When BaSrTa2O7 (#71) is calculated with r2SCAN with spin–orbit coupling, the energy separation of the spin-split valence bands is 0.00 meV, the coefficient α of the SOC-induced valence-band spin splitting is 0.00 eV Å, the spin splitting ΔCB is 0.00 meV and the conduction-band spin-splitting coefficient α is 0.00 eV Å.